Computed values

At the PBEsol ΔSCF on r²SCAN+rVV10 geometries level, a surface O atom (bonded to H and 2 Al; donating an H bond to O; 2.5 Å below the adsorbate-free surface's top heavy atom) beside intact adsorbed thiophene on amorphous Al2O3 surface with OH at an areal density of 7.2 nm⁻² (coverage 0.90 per nm²) (remark: its lab check passed, but had no case like this; one small patch, and a learned potential made the glass; the surface is metastable, as it has a lower form; a bond of the surface opens) shows an O 1s BE (vs. E_vac of the adsorbate-free surface, one-point calibration to experiment) of 537.60 eV and an O 1s chemical shift referenced to the substrate's own O 1s line of 1.56 eV.
At the transition-state theory on r²SCAN+rVV10 level, the reaction Mo(NtBu)2(NMe2)2 → Mo(NtBu)2(NMe2)* + NMe2* (Mo(NtBu)2(NMe2)2 = bis(tert-butylimido)bis(dimethylamido)molybdenum) at a full inhibitor layer of 3-hexyne (bound by hexyne → C6H9* + ½ H2; 3.3 per nm²) on bare Mo(110) (1.54 nm² cell, gas at 10 Pa) (remark: not checked against measurements; from a constrained structure, not a true saddle; with estimated vibrations) shows an activation energy for reaction out of the adsorbed state from the Arrhenius equation at 250 °C of 3.79 eV, a log10 A (s⁻¹), reaction from the adsorbed state, 250 °C of 8.5, a base-10 logarithm of the unimolecular rate constant from the adsorbed state in s⁻¹ at 250 °C of -28.0 and a log10 of the reaction probability at 250 °C of -41.1.
At the transition-state theory on rev-vdW-DF2 on r²SCAN+rVV10 geometries level, one Kr atom in amorphous HfSiO4 (remark: not checked against measurements; a learned potential made the glass; uncertain by an order of magnitude or more; a real film may be far more permeable; in some cells the top is approximate, as no saddle converged) shows a log10 permeability in mol/(m s Pa) at 25 °C (dilute-gas limit, median of 5 cells) of -61.3, a log10 permeability in mol/(m s Pa) at 200 °C (dilute-gas limit, median of 5 cells) of -44.0, a log10 permeability in mol/(m s Pa) at 400 °C (dilute-gas limit, median of 5 cells) of -35.2 and a log10 permeability in mol/(m s Pa) at 900 °C (dilute-gas limit, median of 5 cells) of -26.2.
According to RPBE//r²SCAN+rVV10, the reaction Ga(CH3)3(g) → Ga(CH3)2* + CH3* (dissociative adsorption) at two bonded surface atoms (bare Si and bare Si) on H/Si(110) surface, H-covered everywhere but the reaction site (1.25 nm² cell) (remark: r2SCAN+rVV10 missed its lab check on barriers; the saddle may be that of another motion) has an activation energy from the adsorbed state of 0.09 eV, a TS energy vs. separated reactants of 0.18 eV, a reverse activation barrier with an intermediate as starting state of 1.96 eV and an overall energy barrier (largest rise from any state to a later one) of 0.18 eV.
According to B2GP-PLYP-D3(BJ)//ωB97X-D3(BJ), ion-pair production in the gas phase (e + HfOBr → HfO⁺ + Br⁻ + e) (remark: not checked against measurements) has a 0 K thermochemical threshold energy of 8.19 eV.
According to rev-vdW-DF2, the loss of one H atom from adsorbed CH2CHCCH to the Al/Co-terminated CoAl(110) surface, leaving CH2CHCC* and H* (remark: not checked against measurements) has a ΔE of reaction with adsorbates at infinite separation of 0.01 eV.
According to RPBE on r²SCAN+rVV10 geometries, free-standing defect-free graphene with one Ti adatom, at 2% biaxial tensile strain (remark: the same calculation in r2SCAN+rVV10 missed its lab check) has an Eb at the lowest-energy site, relative to the free atom (positive = bound) of 1.35 eV and a relative energy of the permeation transition state (reference: isolated atom) of 4.76 eV.
According to HSE06-D3//r²SCAN+rVV10, N2O on bare low-quartz SiO2(0001) with siloxane bridges (coverage 0.70 per nm², intact) (remark: not checked against measurements) has an adsorption energy (negative if bound) of -0.22 eV.
At the r²SCAN+rVV10 with HSE06 band edges + a polaron self-interaction correction level, a K substitutional on In in indium phosphide (with the pure elements as reservoirs) (remark: not checked against measurements) shows a formation energy with the Fermi level at midgap of 2.92 eV and an equilibrium charge state for a mid-gap Fermi level of -1 e.
According to DFT-PBEsol, (Al + F)-doped rutile TiO2 (8-f.u. cell, 2 Ti replaced with Al, 2 O replaced with F) (lowest arrangement found, stress-free, space group Cm, the ideal rutile cell's axes a ≤ b, single domain at 0 K and fixed strain) (remark: the same calculation in r2SCAN+rVV10 missed its lab check; undoped rutile TiO2 comes out much too soft) has an effective dielectric constant along the c axis over a ±1 MV/cm field range of 77.4, a field-induced polarization at 1 MV/cm along c (stiffer field polarity) of 6.36 μC/cm2, a Wst at 1 MV/cm (along c, stiffer sense) of 3.08 J/cm³, a polarization change ΔP from 0 to 1 MV/cm along the softer of the ±c directions of 7.17 μC/cm2 and a stored energy density at 1 MV/cm along c (softer field polarity) of 3.58 J/cm³.
According to r²SCAN+rVV10//rev-vdW-DF2, the elementary step SiBrCl3* + * → SiBrCl2* + Cl* on C54-TiSi2(111) with Si termination (remark: the same calculation in rev-vdW-DF2 missed its lab check) has a reaction barrier measured from the adsorbed reactant of 0.70 eV and an Ea,app (from the gas-phase reactant) of 0.28 eV.
According to LAK on r²SCAN geometries, an In atom (bonded to 5 O; 3.91 Å from the defect) at interstitial H (charge -1; as H on metal; nearest metals In at 1.9 Å, In at 2.0 Å, In at 2.2 Å, In at 3.2 Å and Zn at 3.3 Å) in non-crystalline In-Zn oxide of metal composition In:Zn = 5:1 (remark: such values missed their lab check, which had only other elements; a learned potential made the glass; usually not the lowest form at this charge) has a C_Q(¹¹⁵In) of 265 MHz.
According to scalar-relativistic ωB97M-V, a neutral Te atom interacting with a neutral Re atom in vacuum (lowest electronic state found, classical scattering by the repulsive part of the potential, by centre-of-mass energy) (remark: not checked against measurements) has a diffusion cross section at 100 eV of 5.77 Å², a diffusion cross section at 300 eV of 3.74 Å², a diffusion cross section at 1000 eV of 2.14 Å² and a diffusion cross section at 3000 eV of 1.20 Å².
According to a collision-limit estimate on PBE0-D3(BJ), the gas-phase reaction CoCl2(tmeda) → CoCl2 + tmeda (tmeda: tetramethylethylenediamine) (remark: not checked against measurements) has a log10 of an upper bound on the high-pressure rate constant in s⁻¹ at 200 °C of -4.5, a log10 of an upper bound on the high-pressure rate constant in s⁻¹ at 300 °C of -0.5 and a log10 of an upper bound on the high-pressure rate constant in s⁻¹ at 400 °C of 2.3.
At the ωB97X-D3(BJ) level, gaseous ZnEt(nBu) (name: butyl(ethyl)zinc) shows a vibrational zero-point energy of 5.086 eV.
According to r²SCAN+rVV10, (1-ethyl-1,4-cyclohexadiene)(ethylbenzene)ruthenium adsorbed on a full inhibitor layer of trimethoxy(propyl)silane (bound by Si(nPr)(OMe)3 → SiC6H15O3* + ½ H2; 1.9 per nm²) on pristine Ru(0001) (1.57 nm² cell) has a minimum molecule–inhibitor H–H distance of 2.15 angstrom, a precursor Ru height above the top non-hydrogen atom of the undisturbed layer of 1.7 angstrom and a q_Bader of the adsorbed molecule of 0.01 e.
At the DFT (r2SCAN) level, a Ga atom (bonded to 4 O; 3.54 Å from the defect) at an O vacancy (charge +2; the missing O was bonded to 1 In, 1 Ga and 1 Zn; nearest metals Zn at 1.7 Å, In at 2.3 Å, Ga at 2.3 Å, Ga at 3.3 Å and Zn at 3.5 Å) in low-density non-crystalline InGaZnO4 (mass density 4.75 g/cm³) (remark: such values missed their lab check; a learned potential made the glass) shows a ⁷¹Ga quadrupolar coupling constant C_Q of -12.4 MHz and a ηQ of 0.67.
At the optB88-vdW//rev-vdW-DF2 level, the dissociation of AlCl3* into AlCl2* and Cl* on the Al-terminated θ-CuAl2(001) surface precovered with 21.9 Cu atoms/nm² (1.46 nm² cell) (remark: the same calculation in rev-vdW-DF2 missed its lab check on clean surfaces' barriers; the layer has a lower arrangement that the search missed; the barrier may be too high, as the path starts above the reactants' lowest state; the saddle has no imaginary mode on a rigid slab; the surface itself rearranges; counts from the reactant's rearranged layer; the top may be too high, as its layer is in a higher form than the reactant's; the layer is metastable; the saddle is mainly another motion than the bond's breaking) shows an Ea,app (from the gas-phase reactant) of -1.50 eV and a difference in gas-referenced transition-state energy between the covered and clean surfaces (covered − clean) of 0.14 eV.
According to r²SCAN on HSE06 geometries, B on C's site next to interstitial C in 4H-SiC in P63mc (4H polytype, charge 0, spin 1/2, on the quasi-cubic site of C, about Cs symmetry, nucleus: C with 4 Si at 1.85 to 1.89 Å, 2.8 Å from the atom with the most spin, mean of 2 alike) (remark: this charge is never the stable one; in a test radical the isotropic part was over 25% off the all-electron value) has an A_iso(¹³C) of 19.4 MHz and an anisotropic ¹³C HFC A_aniso (A∥ = A_iso + 2A_aniso) of 1.85 MHz.
At the HISS level, O vacancy near the amorphous HfO2/amorphous In3GaZn2O8 interface (1.2 Å into the amorphous In3GaZn2O8 from interface 1) (remark: one site in one model; the glass itself may hold the carrier; the defect moves or rebonds away from this site; a lower structure may be missing; the same calculation in HSE06 missed its lab check) shows a Fermi level above the amorphous In3GaZn2O8 VBM at which charge states +2 and 0 have equal formation energy of 2.86 eV.
According to DFT (r2SCAN), non-polar orthorhombic (Pbcn) HfO2 with Al on 12.5% of the cation sites and compensating vacancies on 3.12% of the O sites, with the dopants clustered on neighbouring sites (stress-free, Hf28Al4O62 cell) (remark: not checked against measurements) has a shortest pseudocubic lattice parameter of 4.871 angstrom, an intermediate edge length of the pseudocubic cell of 5.161 angstrom and a pseudocubic long-axis length of 5.661 angstrom.
At the LAK on r²SCAN geometries level, an In atom (bonded to 5 O at 2.08 to 2.26 Å) in amorphous In-Ga-Zn-O (In:Ga:Zn = 5:1:6) (defect-free, quenched sample 4) (remark: such values missed their lab check, which had only other elements; a learned potential made the glass; the sign means little, as η is near 1) shows a C_Q(¹¹⁵In) of 135 MHz.
At the binary-encounter-Bethe (BEB) theory on Hartree-Fock orbitals with an ωB97M-V threshold level, gaseous BeBr (name: beryllium monobromide) (remark: not checked against measurements) shows a total ionization cross section at an incident electron energy of 10 eV of 0.240 Å², a total ionization cross section at an incident electron energy of 12 eV of 0.616 Å², a total ionization cross section at an incident electron energy of 15 eV of 1.80 Å², a total ionization cross section at an incident electron energy of 20 eV of 3.50 Å², a total ionization cross section at an incident electron energy of 30 eV of 5.28 Å² and a total ionization cross section at an incident electron energy of 50 eV of 6.29 Å².
According to r²SCAN+rVV10, monoclinic P21/c ZrO2 co-doped with La (3.12%) and Ta (3.12%) on the cation sublattice (stress-free, one quasi-random Zr30LaTaO64 cell) (remark: not checked against measurements) has a shortest pseudocubic lattice parameter of 5.140 angstrom, an intermediate edge length of the pseudocubic cell of 5.246 angstrom and a pseudocubic long-axis length of 5.287 angstrom.
According to r²SCAN + T-matrix and Boltzmann transport, a Bi substitutional on Zn in zinc oxide (charge +1, no free-carrier scattering, 1e20 defects/cm³, averaged over directions) (remark: this method missed its lab check on dopants that give free carriers; the defect's scattering is probably a little low) has a lattice thermal conductivity reduction at 300 K of 51 % and an additional thermal resistivity at 300 K of 22 m K/kW.
At the DD-PBE0 level, one N atom replacing one O atom in amorphous In-Ga-Zn oxide (In:Ga:Zn atomic ratio 1:2:1) (at an O site originally bonded to Ga at 1.82 Å, Ga at 1.90 Å, In at 2.20 Å) (remark: a learned potential made the glass; not checked against measurements, and a related check on crystals missed; a single hole may be bound too weakly; one site in one model) shows a (+/0) thermodynamic transition level below the conduction band edge of 1.45 eV, a (0/-) thermodynamic transition level below the conduction band edge of 1.49 eV, a (+/0) thermodynamic transition level above the valence band edge of 2.36 eV and a (0/-) thermodynamic transition level above the valence band edge of 2.33 eV.
According to RPBE, a Rh substitutional on Ru in ruthenium aluminide in Pm-3m (remark: not checked against measurements) has a defect formation energy relative to the lowest-energy Rh site at the Ru-rich limit where a native defect becomes spontaneous of 0.00 eV, a defect formation energy relative to the lowest-energy Rh site at the Al-rich limit where a native defect becomes spontaneous of 0.00 eV and a relative formation energy of Rh (most stable site = 0) at chemical potentials midway between the two limits of 0.00 eV.
According to r²SCAN+rVV10 with HSE06 band edges, the Fe interstitial in molybdenite (molybdenum disulphide) in P63/mmc (with the pure elements as reservoirs) (remark: a lower state may be missing; not checked against measurements) has a formation energy with the Fermi level at midgap of 1.61 eV and an equilibrium charge state for a mid-gap Fermi level of 1 e.
At the CCSD(T)//ωB97X-D3(BJ) level, dissociative ionization of gas-phase SeH(SH) by electron impact to give Se(SH)⁺ + H + 2e⁻ (remark: not checked against measurements; a ground state's spin is unsure) shows a 0 K thermochemical threshold energy of 11.96 eV.
According to RPBE + transition-state theory with a kT/h prefactor, an N dangling bond bonded to two Si, close to the interface of Si3N4 on polar GaN faces (1.8 Å into the amorphous Si3N4 from interface 2, the N face, (000-1), of GaN against Si3N4, total charge 0, reaction: N-H → bare N + H on a nearby anion) (remark: one path at one site in one model; not checked against measurements) has a log10 of the ZPE-corrected forward rate constant in s⁻¹ at 125 °C of 2.1, a log10 of the ZPE-corrected forward rate constant in s⁻¹ at 400 °C of 6.8, a log10(k_reverse [s⁻¹]) at 125 °C, incl. ZPE of 3.6 and a log10(k_reverse [s⁻¹]) at 400 °C, incl. ZPE of 7.7.
At the r²SCAN+rVV10 level, a wurtzite AlN (0001) film sandwiched between short-circuited SrO-terminated SrMoO3(001) electrodes (8 cation planes thick, cubic perovskite SrMoO3 strained to fit the film, single domain) (remark: not checked against measurements) shows a mean cation–anion relative polar displacement along the plane normal in the bulk of 0.59 angstrom.
At the r²SCAN-D4//ωB97X-D3(BJ) level, the gas-phase dissociative ionization e⁻ + ZrCl2(OMe)2 → ZrCl(OMe)2 + Cl⁺ + 2 e⁻ (remark: not checked against measurements) shows a 0 K thermochemical threshold energy of 18.13 eV.